Pb2CdSn2S5 (space group R-3m), +1.5% biaxial strain in the (0001) plane, other dimensions held
functional: WC
calculated band gap: 0.25 eV

AuCu5Ga2 (space group I4/mmm)
functional: PBEsol+D3(BJ)
calculated band gap: 0.00 eV